* α-quartz SiO2(0001) slab with a geminal hydroxyl coverage of 9.7 OH/nm², ordered monolayer of the silanetriol C12H12O3Si (O-H* + R-Si(OH)3 → O-Si(OH)2R* + H2O, R = biphenyl-4-yl): BEEF-vdW on rev-vdW-DF2 geometries (remark: not checked against measurements; the silanes aren't cross-linked; a small difference, which magnifies errors; at one density or more, includes a rearrangement of the surface) differential reaction energy per molecule from 3.25 to 4.87 molecules/nm² (negative = favorable) 1.0 eV
* clean Mo(110) surface, inhibitor layer of isopropanol (bound by iPrOH → C3H7O* + ½ H2), slab cell with a surface area of 1.54 nm²: r²SCAN+rVV10 (remark: this method missed its lab check on layers' densities and losses) reaction energy per newly adsorbed molecule as the surface density rises from 0 to 0.7 molecules/nm² -2.12 eV, reaction energy per newly adsorbed molecule as the surface density rises from 0.7 to 1.3 molecules/nm² -2.11 eV, reaction energy per newly adsorbed molecule as the surface density rises from 1.3 to 2 molecules/nm² -2.04 eV, reaction energy per newly adsorbed molecule as the surface density rises from 2 to 2.6 molecules/nm² -1.96 eV, reaction energy per newly adsorbed molecule as the surface density rises from 2.6 to 3.3 molecules/nm² -1.66 eV